DFT results

According to RPBE, a (001) slab of TaWC in P4/nmm (slab: large) has an energy of hydrogen adsorption with the revised Perdew–Burke–Ernzerhof (RPBE) functional of -0.09 eV.
At the DFT-PBEsol level, Sr15AcCr15AtO64 in P1 shows a density ρ of 4.45 g cm⁻³ and a decomposition energy ΔEd (compound minus competing phases) of 28 meV/atom.